First-principles data

SevenNet-0 (machine-learned potential) predicts that Mo$_{4}$Au$_{3}$O$_{12}$ (Im$\bar{3}$, no. 204) has a volume of 13 Å^3/atom.
r²SCAN+D3(BJ) predicts that C6H6N2OTe2 (P21) has a hole effective mass m$_{h}$* harmonically averaged over directions of 1.732 mₑ.
PBEsol predicts that TaCoNi$_{2}$Al$_{4}$ (P4/mmm, no. 123) has a net magnetic moment μ of 0.1 Bohr magnetons per atom.
MACE-MPA-0 (machine-learned potential) predicts that MnLa$_{2}$C$_{2}$ (I4/mmm, no. 139) has a single-crystal elastic constant C44 of 48.07 GPa, an isotropic Poisson ratio (VRH) of 0.250, a longitudinal sound speed in the polycrystalline material of 4.787 km/s, a S-wave velocity of the polycrystalline material of 2.763 km/s and a θ$_{D}$ from elastic constants of 337.0 K.
AM05 gives LaNiAl (C2/m, no. 12) a near-Fermi-level density of states (DOS, window half-width ≈ 0.2 eV) of 0.515 states/eV per atom.
HSE06+BSE predicts that RbKCu2C4 (P-4m2) has a binding energy E$_{bind}$ of the lowest momentum-direct exciton of 0.994 eV and a lowest bright exciton energy of 2.417 eV.
PBEsol gives Cs$_{2}$CuBiCl$_{6}$ (I4/mmm, no. 139) (in the unit cell of Cs$_{2}$CuAuCl$_{6}$) an isotropic shear modulus μ (Hill approximation) of 14.54 GPa, an aggregate Young's modulus Y (VRH) of 38.80 GPa, a single-crystal elastic constant C11 of 77.87 GPa, a single-crystal elastic constant C12 of 45.49 GPa and a single-crystal elastic constant C13 of 24.64 GPa.
r²SCAN gives PbZrO3 (P21/m) (-2.4% uniaxial strain along [010]) a ΔE vs. the undeformed cell of 4.078 meV atom⁻¹ and a σ$_{uniaxial}$ (tensile > 0) of -3.783 GPa.